Formula	Symmetry	Functional	Remark	Result
HfTe2	Pa-3	r2SCAN+D3(BJ)	-	D<sub>calc</sub> 8.194 g/cm^3; average nearest-neighbor distance 2.893 angstrom; lattice constant a 7.058 angstrom; min. NN distance for Hf 2.893 angstrom
FePt<sub>2</sub>Mn	P4/mmm	PBEsol	not the ground state	D<sub>calc</sub> 15.28 g/cm^3; average nearest-neighbor distance 2.662 angstrom; lattice constant a 3.844 angstrom; lattice parameter c 3.684 angstrom; average distance from the Mn site to its 12 nearest neighbors 2.681 angstrom
Sr<sub>2</sub>SbNbO<sub>6</sub>	P4/mmm	PBE	-	D<sub>calc</sub> 5.491 g/cm^3; average nearest-neighbor distance 2.221 angstrom; lattice constant a 4.186 angstrom; lattice parameter c 8.386 angstrom; average distance from the Sb site to its 6 nearest neighbors 2.144 angstrom
Hf2Si3C5	R3m	PBEsol	-	D<sub>calc</sub> 6.469 g/cm^3; average nearest-neighbor distance 1.819 angstrom; lattice constant a 3.218 angstrom; lattice parameter c 43.05 angstrom; avg. 1NN shell distance (Hf site) 2.121 angstrom